| crystal | symmetry | case | functional | remark | result |
|---|---|---|---|---|---|
| BaCa$_6$ | #148 | - | optB86b-vdW | doubtful: it includes the strain energy of another functional's geometry | E$_f$ 0.02 eV per atom |
| PdBiAs | P213 | (001) surface, 6.3 Å film | HSE06 hybrid DFT | doubtful | mean density of states in a window of roughly ±0.2 eV centred on E$_F$ 0.281 states/eV per atom |
| KUF6 | R-3 | (11-20) surface, 7.7 Å film | LDA+U | - | E$_{vac}$ − E$_{CBM}$ 4.99 eV |
| In$_4$GeS$_3$ | #59 | - | HISS | - | computed band gap 0.00 eV |
| Al5AsSe4 | Immm | - | optB88-vdW | - | mean density of states in a window of roughly ±0.4 eV centred on E$_F$ 0.344 states/eV per atom |
| BaLaAl$_2$Ge$_2$ | #164 | Ga$_{\mathrm{Al}}$, sublattice concentration 1/8 | DFT-LDA | doubtful: it includes the strain energy of another functional's geometry | ΔE$_{sub}$ -0.21 eV |
| Y$_2$ZrAs$_3$ | #139 | (110) facet, 8.4 Å thick film | r2SCAN meta-GGA | - | surface formation energy 0.69 J/m^2 |
| Ge$_2$Si | #4 | V$_{\mathrm{Ge}}^{×}$ (site 4 of 4), 24 atoms/cell | r2SCAN meta-GGA | - | computed E$_{LUMO}$ − E$_{HOMO}$ 0.000 eV |
| Te$_4$O$_6$Cl$_3$F | #1 | - | r2SCAN+D3(BJ) | - | volume per atom 18.9 A^3/atom |
| WMoSe4 | P-6m2 | neutral F interstitial, 24-atom cell | GFN1-xTB (tight binding) | doubtful: it relaxed to a cell whose proportions differ from the given one's by over 8% | computed E$_{LUMO}$ − E$_{HOMO}$ 0.000 eV |
| Sr$_4$Pd$_8$Bi$_3$Sb | #42 | - | BEEF-vdW | - | computed band gap 0.00 eV |
| Ta$_4$Au | #69 | - | EAM (force field) | doubtful: it relaxed to a cell whose proportions differ from the given one's by over 8% | VRH shear modulus G 50.59 GPa; modulus of elasticity (Hill average) 137.9 GPa; Poisson's ratio ν$_H$ in the Hill approximation 0.363; longitudinal wave speed c$_L$ in a polycrystal 3.744 km s⁻¹; isotropic aggregate V$_S$ 1.735 km s⁻¹; elastic-constant Debye temperature T$_D$ 221.2 K |
| Sc$_4$NiCu$_3$ | #123 | - | DFT (PBEsol) | - | mean density of states in a window of roughly ±0.4 eV centred on E$_F$ 0.783 states/eV per atom |
| Fe$_6$CoGe | #166 | - | r2SCAN meta-GGA | - | unit-cell edge length a 4.052 Å; length of lattice vector c 19.95 Å |
| CaO$_2$ | #33 | (100) facet, 10.5 Å thick film | r2SCAN meta-GGA | - | E$_{vac}$ − E$_{CBM}$ 1.19 eV |
| Rh2Ni3 | - | (001) film, about 13 Å thick ({110} on the underlying cubic axes), with Co for the outermost Ni | r2SCAN meta-GGA | - | work function 4.41 eV |
| Ba$_2$AlNbO$_6$ | #123 | - | B3LYP | - | computed widest gap in the density of states around E$_F$ 1.964 eV; computed E$_{LUMO}$ − E$_{HOMO}$ 1.964 eV |
| ordered Pb$_2$CdS$_{1.5}$Se$_{1.5}$ | #12 | (010) facet, 12.4 Å thick film | MS1 | doubtful: it includes the strain energy of another functional's geometry | surface formation energy 0.26 J/m^2 |
| IrAl$_3$ | #194 | Ga$_{\mathrm{Al}}$ (11-fold site), 16.7% Ga doping | MS-B86bl | - | mean density of states in a window of roughly ±0.4 eV centred on E$_F$ 0.247 states/eV per atom |
| Fe$_4$CoGe$_2$ | #166 | Ge$_{\mathrm{Fe}}^{×}$ (next to 1 Co, 9 Fe and 4 Ge), 28 atoms/cell | r2SCAN meta-GGA | - | mean density of states in a window of roughly ±0.4 eV centred on E$_F$ 0.548 states/eV per atom; degree of spin polarisation around E$_F$ -37.48 %; net spin magnetisation per cell 41.09 μB; highest spin moment of any atom 2.827 μB |
| YPdAuIn | #216 | V$_{\mathrm{Pd}}^{×}$, 32 atoms/cell | HSE06 hybrid DFT | - | mean density of states in a window of roughly ±0.4 eV centred on E$_F$ 0.426 states/eV per atom |
| Hf2MoZn2 | Cmmm | - | HSE06 hybrid DFT | doubtful: it includes the strain energy of another functional's geometry | E$_f$ -0.09 eV per atom |
| CaY3Bi4 | P2/c | (010) surface, 8.8 Å film | r2SCAN meta-GGA | - | mean density of states in a window of roughly ±0.2 eV centred on E$_F$ 0.401 states/eV per atom |
| Sc$_2$Se$_3$ | #11 | (010) facet, 5.7 Å thick film | mBEEF | - | E$_{vac}$ − E$_{CBM}$ 4.32 eV |
| ordered In$_2$SSe$_{1.5}$Te$_{0.5}$ | - | two-dimensional crystal | r2SCAN+SOC | doubtful | IP 6.03 eV |
| ordered Hf$_{1.5}$Ti$_{2.5}$CN$_2$ | #1 | - | PET-OMAD-S (machine-learned potential) | - | VRH shear modulus G 115.0 GPa; modulus of elasticity (Hill average) 289.2 GPa; Γ-point frequency of the computational cell's topmost phonon branch 724.8 1/cm; Hf$_4$CN$_2$–Ti$_4$CN$_2$ mixing energy (P1 endmembers as reference) 23.76 meV atom⁻¹; Poisson's ratio ν$_H$ in the Hill approximation 0.258; longitudinal wave speed c$_L$ in a polycrystal 6.400 km s⁻¹ |
| NiSi2 | Fm-3m | neutral Si vacancy, 24-atom cell, Si-rich | r2SCAN meta-GGA | - | formation enthalpy 0.60 eV |
| LaPd$_2$Ga | #194 | (11$\bar{2}$0) facet, 11.0 Å thick film | r2SCAN+SOC | - | work function 3.52 eV |
| TiCo$_4$Pt | #216 | Ir$_{\mathrm{Co}}$, sublattice concentration 1/16 | DFT (PBEsol) | - | ΔE$_{sub}$ 0.32 eV |
| Hf$_2$NbMoC$_4$ | #160 | (11$\bar{2}$0) facet, 8.0 Å thick film | DFT (PBEsol) | - | work function 3.78 eV |
| AlSiP$_3$ | #62 | (100) facet, 5.9 Å thick film | MS0 | doubtful: the cells may differ in a second way, such as a distortion that only some of them made, so their differences needn't come from the stated change | computed band gap 1.67 eV |
| Sr$_2$ScPd$_7$P$_3$ | #119 | - | OFR2 | - | mean density of states in a window of roughly ±0.4 eV centred on E$_F$ 0.411 states/eV per atom |